[r2SCAN + T-matrix and Boltzmann transport] zincblende boron nitride, substitutional Ni on the B site, neutral charge state, spin moment 3 μB, defect density 1×10²⁰ cm⁻³, within the RTA at 300 K (remark: this method missed its lab check; leaves out scattering by the defect's spin or reorientation): frequency at which the cumulative κL reaches 50% of its total = 11 THz, cutoff phonon mean free path for 50% accumulation of κ_lat = 99 nm
[ωB97M-V//PBE0-D3(BJ)] gas-phase reaction SiF3(iPr-amd) → SiF3 + iPr-amd, iPr-amd: N,N'-diisopropylacetamidinato (remark: not checked against measurements): bond dissociation enthalpy at 298 K = 472.5 kJ mol⁻¹, ΔGr at 298 K and 1 bar = 412 kJ mol⁻¹, ΔGr at 500 K and 1 bar = 369 kJ mol⁻¹, ΔGr at 700 K and 1 bar = 327 kJ mol⁻¹
[r2SCAN+rVV10] amorphous ZrO2, one H2 molecule, at one cell's lowest site, centred 2.39 Å from the nearest atom of the undisturbed glass, closest contact H to O 2.18 Å, at rest (remark: a learned potential made the glass; for the intact gas, which may also react with the glass): ω_harm of the guest (highest mode, fixed host) = 4180 cm^-1, rigid-host harmonic frequency ω of guest mode 2 (in descending order of frequency) = 840 cm^-1, ω_harm of the guest (3rd highest mode, fixed host) = 660 cm^-1, ω_harm of the guest (4th highest mode, fixed host) = 470 cm^-1, ω_harm of the guest (5th highest mode, fixed host) = 380 cm^-1, ω_harm of the guest (6th highest mode, fixed host) = 180 cm^-1
[LAK + Landauer transport] the asymmetric 37° grain boundary (-4 -3 5)/(-1 0 1) in θ-CuAl2 (remark: the same calculation in r2SCAN missed its lab check on pure metals' clean boundaries; a lower structure may exist; a form of nearly equal energy has another resistance): resistance-area product = 0.666 fΩ m², R̄ (incident from (-4 -3 5) grain) = 38.9 %, R̄ (incident from (-1 0 1) grain) = 39.2 %, Landauer G/A = 0.5859 ×10¹⁵ S/m²
[BEEF-vdW on rescaled rev-vdW-DF2 geometries] subsurface hydrogen occupying an interstitial position in Si-terminated TaSi2(10-12), 1.0 H atoms/nm², lowest-energy site within 2.15 Å below the surface (remark: the same calculation in rev-vdW-DF2 missed its lab check on pure metals): reaction energy ΔE for 1/2 H2(g) → absorbed H (ΔE < 0 exothermic) = 0.70 eV, energy difference ΔE with respect to H at the surface adsorption site = 0.92 eV
[r2SCAN molecular dynamics] initially clean buckled-dimer Si(100)-p(2×2) with 13.5 F atoms added per nm², one impact of a neutral 25 eV Ar atom, incident along the normal, on a line that passes 1.99 Å from F 0.9 Å above the top and 1.23 Å from F 0.2 Å below the top, slab at 0 K, depths below the host's highest atom, negative above it (remark: one trajectory, not a mean): lattice kinetic energy of the slab at time 32.7 fs = 6.32 eV, lattice kinetic energy of the slab at time 40.5 fs = 7.45 eV, lattice kinetic energy of the slab at time 89.6 fs = 7.68 eV, lattice kinetic energy of the slab at time 161.6 fs = 7.89 eV, lattice kinetic energy of the slab at time 215.6 fs = 7.87 eV, lattice kinetic energy of the slab at time 269.6 fs = 6.47 eV
[DFT-r2SCAN] a-InGaZnO4, O atom (bonded to 2 In and 1 Zn; to 2 In, 1 Ga and 1 Zn without the defect; 2.53 Å from the defect) at an O vacancy (charge 0; the missing O was bonded to 1 In, 1 Ga and 2 Zn; nearest metals Ga at 1.7 Å, Zn at 1.8 Å, Zn at 2.3 Å, In at 2.4 Å and Zn at 3.2 Å) (remark: such values missed their lab check; a learned potential made the glass): nuclear quadrupole coupling constant C_Q of ¹⁷O = 3.61 MHz, quadrupolar asymmetry = 0.30
[r2SCAN+rVV10] β-Si3N4(0001) with surface densities of 6.0 nm⁻² for NH2 and 6.0 nm⁻² for NH, band of the C-H stretch of CH3 bonded to O (mixed with the antisymmetric C-H stretch of CH3 bonded to O; one mode per cell) at the reacting site after the step N-H* + Hf(OMe)4 → N-Hf(OMe)3* + MeOH, A_cell = 1.5 nm² (remark: such values missed their lab check in r2SCAN+rVV10; the product may have lower forms): band position (harmonic approximation) = 2979 cm^-1, anharmonic wavenumber estimated from a Morse potential = 2843 cm^-1, ω_harm (D in place of H) = 2206 cm^-1
[transition-state theory on r2SCAN+rVV10] amorphous SiO2 with 4.1 OH/nm², reaction O-H* + Hf(NMe2)4 → O-Hf(NMe2)3* + HNMe2 (Hf(NMe2)4 = tetrakis(dimethylamido)hafnium) at a full inhibitor layer of acetic acid (bound by AcOH + OH* → C2H3O2* + H2O; 3.4 per nm²), less one molecule per cell,, A = 1.45 nm², P = 10 Pa (remark: not checked against measurements; one patch of a glass that a learned potential made; the slab has a lower form; with estimated vibrations): Ea for desorption of the gaseous product (Arrhenius, 250 °C) = 0.90 eV, log₁₀ of the Arrhenius prefactor for desorption of the gaseous reaction product, in s⁻¹, at 250 °C = 16.8, lg(k_des/s⁻¹) for gaseous product desorption, T = 250 °C = 8.2
[ωB97M-V//ωB97X-D3(BJ)] gas-phase ion-pair process e⁻ + Ru(PF3)3 → Ru(PF3)2⁺ + PF3⁻ + e⁻ (remark: not checked against measurements; a ground state's spin is unsure): thermochemical reaction threshold ΔE(0 K) = 9.03 eV
[ωB97M-V//ωB97X-D3(BJ)] gaseous VO(OH)3, name: trihydroxooxovanadium: contribution of vanadium 3d atomic orbitals to the molecular orbital holding the excess electron in the relaxed anion = 79 %, contribution of oxygen 2p atomic orbitals to the molecular orbital holding the excess electron in the relaxed anion = 13 %, contribution from outside the free atoms' occupied shells to the extra electron's orbital in the optimised anion = 5 %, √⟨r²⟩ of the excess-electron orbital at the anion's equilibrium structure = 1.1 Å
[ωB97M-V/SMD//B3LYP-D4 with no outer waters] aqueous conversion of [CoCl5(H2O)]²⁻ (octahedral, singlet) to [CoCl5]²⁻ (trigonal bipyramidal, quintet), balancing H2O in the liquid state (remark: not checked against measurements; a closed shell was kept, though an open one is lower; a species may have a lower form): change in standard Gibbs free energy at 25 °C = -11.5 kJ mol⁻¹